DFT-LDA gives substitutional Bi on the Sn site ($\mathrm{Bi_{Sn}}$) (next to 6 Se) in Sn$_{2}$SSe$_{3}$ (P3m1) (5.56% Bi doping) a theoretical largest eigenvalue gap in the neighborhood of the Fermi level of 0.364 eV and a theoretical E$_{gap}$ (HOMO-LUMO) of 0.000 eV.